amorphous Al2O3 with a surface OH density of 7.2 nm⁻², surface O atom (bonded to 3 Al; accepting an H bond from O; 2.9 Å below the adsorbate-free surface's top heavy atom) beside intact adsorbed octafluorocyclobutane, coverage = 0.90/nm2 by r2SCAN+rVV10 (remark: one small patch, and a learned potential made the glass; the surface is metastable, as it has a lower form; a bond of the surface opens) → minimum bond distance r_min(O–Al) 1.78 Å, longest O-Al bond distance 1.98 Å, H-to-acceptor distance in the hydrogen bond received from oxygen 1.57 Å